Simulation summary

HSE06 predicts that the (100) surface of GaPd2Ca2 [C2/c, No. 15] (film 19.1 angstroms in thickness) has a N(E) within ~0.2 eV of EF of 0.345 states/eV per atom.